Task: estimate the PET-MAD-S 1.6 (machine-learned potential) result for the YHf$_{4}$Ru$_{5}$(101) surface (P4/mmm) (12.7 Å slab).
Answer: surface energy γ 2.8 J/m2

Q: What does r²SCAN-L give for a neutral aluminum-on-iridium antisite in IrCu$_{2}$Al$_{3}$ (P4/mmm) (supercell size: 24 atoms)?
A: The electronic density of states near the Fermi level (within about 0.4 eV) is 0.266 states/eV per atom.

Q: What does r²SCAN give for the (100) surface of SrMg4Ga2 (Cmmm) (9.0 Å film) (remark: doubtful)?
A: The electronic density of states near the Fermi level (within about 0.2 eV) is 0.444 states/eV per atom.

Task: estimate the r²SCAN+rVV10 result for B substituting for C (site 3 of 3) in Cu2C3S3 (P-1) (1 in 12).
Answer: electronic density of states near the Fermi level (within about 0.4 eV) 0.234 states/eV per atom